With PBE0-D4//rev-vdW-DF2, we obtain for the sublimation Er2(OtBu)2(C5H5)4(s) → Er2(OtBu)2(C5H5)4(g) (molecular crystal, space group P21/c, 2 formula units per primitive cell) (remark: the same calculation in rev-vdW-DF2 missed its lab check on differences between like compounds) a static sublimation energy (no vibrations) of 142.0 kJ/mol, a sublimation enthalpy at 298 K of 137.9 kJ/mol and a D4 dispersion part of the static sublimation energy of 155.5 kJ/mol.
With r2SCAN+rVV10, we obtain for a single Bi adatom on Ni(100) (remark: this method missed its lab check on barriers) a hopping diffusion barrier in the easiest direction of 0.651 eV.
With LAK on r2SCAN geometries, we obtain for an O atom (bonded to 2 Ga and 1 Zn; 2.83 Å from the defect) at an O vacancy holding two H (charge +2; as one H on metal and a hydroxyl; the missing O was bonded to 1 In, 1 Ga and 2 Zn; nearest metals Ga at 1.9 Å, Zn at 2.0 Å, In at 2.6 Å, Ga at 3.3 Å and Zn at 3.5 Å) in amorphous mixed oxide of indium, gallium and zinc in the atomic proportions 1:1:4 (remark: such values missed their lab check; a learned potential made the glass; the structure isn't a minimum in HSE06; the sign means little, as η is near 1) a quadrupole coupling C_Q of ¹⁷O of -3.80 MHz.
Calculations on the reaction HfCp2Cl2* + H* → HfCpCl2* + CpH* on Hf/N-terminated HfN(100) with r2SCAN+rVV10//rev-vdW-DF2 (remark: this method puts whole depositions too far uphill) yield a reaction energy (each species adsorbed separately) of -1.01 eV.
With binary-encounter-Bethe (BEB) theory on Hartree-Fock orbitals with an ωB97M-V threshold, we obtain for gaseous MnCp(C2H4)(CO)2 (name: dicarbonyl(cyclopentadienyl)(ethylene)manganese) (remark: not checked against measurements) a total electron-impact ionization cross section at 8 eV of 0.0597 Å², a total electron-impact ionization cross section at 10 eV of 0.491 Å², a total electron-impact ionization cross section at 12 eV of 1.47 Å², a total electron-impact ionization cross section at 15 eV of 3.15 Å², a total electron-impact ionization cross section at 20 eV of 7.27 Å² and a total electron-impact ionization cross section at 30 eV of 14.7 Å².
With RPBE//r2SCAN+rVV10, we obtain for the etch step *AlCl2 + HCl(g) → *AlCl2-Cl + H (on 1 O) (HCl splitting its H-Cl bond; once the site has reacted with 2 HCl) on bare amorphous Al2O3 (at a site with one Al that starts bonded to O at 1.84, O at 1.87, O at 1.90, Cl at 2.12 and Cl at 2.39 Å, 1.11 nm² cell) (remark: not checked against measurements; one patch of a glass that a learned potential made) an adsorption energy before reaction (negative if bound) of -0.38 eV and a reaction energy (from the separated reactants to the product) of -0.75 eV.
Calculations on a surface Ta atom (bonded to 3 N, and to N and Si of the adsorbate; 0.1 Å above the adsorbate-free surface's top heavy atom) beside reacted SiMe2(NMe2)2 (split into C4H12NSi (on Ta) and C2H6N (on Ta)) on bare θ-TaN(0001), ending in Ta (coverage 1.12 per nm²) with PBEsol ΔSCF on r2SCAN+rVV10 geometries (remark: its lab check passed, but had no case like this; the surface is metastable, as it has a lower form; other products may be lower) yield a core-level Ta 4f7/2 binding-energy shift (relative to the substrate's own line) of -0.55 eV.
Calculations on the reaction HCl(g) → Cl(surface) + 1/2 H2(g) on initially bare Si(111), with adatoms and rest atoms (2×2), after adsorbing 3.9 Cl per nm² (1.53 nm² cell) with RPBE//r2SCAN+rVV10 (remark: r2SCAN+rVV10 missed its lab check on metals) yield a mean reaction energy (from zero up to this coverage) of -1.47 eV.